First-principles data

Formula, Space group, Method, Remark, Result
AuAgBeGeO4, I-4, PBEsol, doubtful: the cell and its end members may not have kept one structure, energy of mixing from BeAg2GeO4 and BeAu2GeO4 in the I-4 structure -3.103 meV/atom
Zn2Ca2SiGe, P-6m2, r2SCAN, -, elastic constant C33 70.25 GPa; elastic constant C44 39.83 GPa; Poisson's ratio (Hill average) 0.181; longitudinal speed of sound in a polycrystal 5.480 km/s; transverse speed of sound in a polycrystal 3.421 km/s; elastic Debye temperature 404.7 K